Computed values

With r2SCAN meta-GGA, we obtain for FeCo5Ga6 (space group Immm, #71) a lattice constant a of 4.021 Å, a lattice constant b of 5.696 Å, a lattice constant c of 12.06 Å, a density of 9.247 g/cm³, a mean distance to the nearest neighbour of 2.455 Å and a shortest distance between two atoms of 2.452 Å.
Calculations on Fe5CoPt4 (110) (space group Pmmm, #47) (4.3 Å film) with HSE06 hybrid DFT (remark: doubtful: it includes the strain energy of another functional's geometry) yield a surface energy of 1.61 J/m².
Calculations on Ti2TaBi (space group P4/mmm, #123) with PBEsol+DMFT yield a largest lasting moment of a d shell in the paramagnet of 0.143 μB, a largest instantaneous moment of a d shell of 1.650 μB and a mass enhancement of the quasiparticles of 1.155.
With HSE06 hybrid DFT, we obtain for Co3Ag2 (space group P3m1, #156) (remark: doubtful: it includes the strain energy of another functional's geometry) a formation energy of 0.12 eV per atom.
Calculations on CrMnCoSi (space group F-43m) with GGA-PBEsol (remark: doubtful; without LO-TO splitting) yield a highest zone-center phonon of 370 cm⁻¹.
Calculations on a (10-10) slab of rubidium nickel tribromide (RbNiBr3) (space group P63/mmc, #194) (18.8 Å film) with GGA-PBEsol (remark: not the ground state) yield a largest spin moment on one atom of 1.370 μB.
Calculations on neutral interstitial Zn (Zn_i) in Mg14ZnGa (space group P-6m2, #187) (48-atom cell, from the pure elements) with r2SCAN meta-GGA (remark: doubtful) yield a formation energy of 0.84 eV.
Calculations on a K-on-Sr substitution (KSr) (site 1 of 2) in BaSr3Ti4O12 (space group P4/mmm, #123) (1 in 6) with PET-OMat-S (machine-learned potential) yield a substitution energy of 3.85 eV.
Calculations on Mg12AuIn3 (space group P4/mmm, #123) with optB88-vdW yield a density of states within about 0.4 eV of the Fermi level of 0.425 states/eV per atom.
With HSE06 hybrid DFT, we obtain for La5P4S (space group I4/mmm, #139) a density of states within about 0.2 eV of the Fermi level of 0.180 states/eV per atom.
Calculations on RhCo (110) (space group P4/mmm, #123) (9.2 Å film) with WC yield a magnetic moment of 1.28 μB per atom.
Calculations on Pd4Te (space group Fdd2, #43) with mBEEF yield a density of states within about 0.2 eV of the Fermi level of 0.630 states/eV per atom.
With PBEsol+DMFT, we obtain for an In-on-Pd substitution (In_Pd) (site 2 of 4) in YV2Pd9 (space group P4/mmm, #123) (1 in 18) a largest lasting moment of a d shell in the paramagnet of 2.216 μB and a largest instantaneous moment of a d shell of 2.699 μB.
Calculations on Bi3PS3 (010) (space group P21/m, #11) (10.2 Å film) with N12-SX yield a computed smallest direct gap of 0.480 eV.
With DSH, we obtain for ZrSe2I2 (space group P-1, #2) a computed band gap of 2.28 eV.
Calculations on PdNiGe (space group P4/nmm, #129) with GGA-PBEsol yield a density of states within about 0.4 eV of the Fermi level of 0.224 states/eV per atom.